compound & symmetry & case & observed & theory & result \\
\hline
GeC & R-3m & +2.4% uniaxial strain along [0001] & - & RPBE & conduction-band effective mass 0.30 m_0 \\
SbCuS2 & P3m1 & - & - & DFT (PBE) & θ_D^el 286.3 K \\
NiAs-type TiAs & - & - & - & DFT (PBEsol) & θ_D^el 439.8 K \\
AlB2-type YB2 & - & -1% uniaxial strain along [11-20] & - & DFT-LDA & mean density of states in a window of roughly ±0.2 eV centred on E_F 0.346 states/eV per atom; Fermi velocity averaged over the Fermi surface 5.809 10⁵ m/s; total energy per atom referenced to zero strain 1.369 meV per atom; σ (uniaxial, tension positive) -3.777 GPa \\
diamond (C) & - & +0.8% biaxial strain in the (001) plane & unstrained C (diamond, Fd-3m): band gap = 5.3 eV (0 K) & GW (G₀W₀@PBE) & computed E_gap 5.19 eV \\
antifluorite Na2Se & Fm-3m & - & - & DFT (PBEsol) & Voigt-Reuss-Hill Poisson ratio ν_VRH 0.249; polycrystalline P-wave velocity 4.136 km s⁻¹; v_t (polycrystal) 2.391 km s⁻¹; θ_D^el 266.9 K \\
CsBr2F & P4/mmm & +1% biaxial strain in the (001) plane & - & AM05 & atomic volume 34.4 A^3/atom \\
rhombohedral YInN2 & R-3m & - & - & PET-OMat-S+D3(BJ) (machine-learned potential) & bulk modulus K 163 GPa \\